DFT results

According to r2SCAN, the (10-12) facet of LiCaPb intermetallic (space group #187) has an E_surf of 0.73 J/m².

At the r2SCAN level, the (311) facet of Sc11Ru4 intermetallic (space group #225) shows an E_surf of 1.56 J/m².